DFT results

TM predicts that Hf2Si (I4/mcm, No. 140) (+2% [110] uniaxial strain, lateral dimensions fixed) has a calculated band gap of 0.0 eV.